| crystal | symmetry | method | remark | total magnetic moment per atom [μB per atom] |
|---|---|---|---|---|
| NaErSe₂ | R3̄m, rhombohedral | r²SCAN | 4f moments left out | 0.00 |
| B-Ta2O5 | C2/c | r²SCAN | - | 0.00 |
| Pb₂CdF₆ | P3̄m1, trigonal | r²SCAN | - | 0.00 |
| ordered LiBa₀.₅Ca₀.₅H₃ | Fm3̄m, cubic | r²SCAN | - | 0.00 |
| LaGeSbO₆ | P312, trigonal | r2SCAN+rVV10 | - | 0.00 |
| VAlB | Cmcm, orthorhombic | r²SCAN | the magnetic order is undecided | 0.08 |
| NaPt₃P | P4/nmm, tetragonal | r²SCAN | - | 0.00 |
| LaRh2Si2 | I4/mmm | r²SCAN | - | 0.00 |
| ZrSiS₄ | P1̄, triclinic | r2SCAN+rVV10 | - | 0.00 |
| Pd₃Ag₂S | P4₁32, cubic | r²SCAN | - | 0.00 |
| RaNiSi | C2/m, monoclinic | r²SCAN | - | 0.00 |
| BiCuW₂O₈ | P1̄, triclinic | r2SCAN+rVV10 | - | 0.00 |
| Fe3Pd2CuSb3 | Cm | r²SCAN | - | 0.00 |
| Mg₂In | Cmcm, orthorhombic | r²SCAN | - | 0.00 |
| Au₃InBi | P3̄m1, trigonal | r2SCAN+rVV10 | - | 0.00 |
| Ag8Ge | Cmcm | r2SCAN+rVV10 | - | 0.00 |
| Pt4TlAs4P2 | Cc | r²SCAN | - | 0.00 |
| W₂CoB₂ | Immm, orthorhombic | r²SCAN | - | 0.00 |
| ZrPd3 | Pm-3m | r²SCAN | - | 0.00 |
| YPt₃Ge | P4mm, tetragonal | r²SCAN | - | 0.00 |
| MgMo2S7 | P-421m | r2SCAN+rVV10 | - | 0.00 |
| NaSiBO4 | I-4 | r²SCAN | - | 0.00 |
| Mg₂NH | Pmmn, orthorhombic | r²SCAN | - | 0.00 |
| NbPtSi | Pnma | r²SCAN | - | 0.00 |
| TmCu₂ScS₄ | P2/m, monoclinic | r²SCAN | 4f moments left out | 0.00 |
| ScAlCO | R3̄m, rhombohedral | HSE | - | 0.00 |
| AcOI | P4/nmm, tetragonal | r2SCAN+D4 | - | 0.00 |
| Y4ON3 | Pm-3m | r2SCAN+rVV10 | - | 0.00 |
| PdGeP | P2₁3, cubic | r²SCAN | - | 0.00 |
| YNbN₂ | R3̄m, rhombohedral | GGA-PBE | - | 0.00 |
| ThRhC₂ | Amm2, orthorhombic | r²SCAN | - | 0.00 |
| NaAuGe | Imm2, orthorhombic | GGA-PBE | - | 0.00 |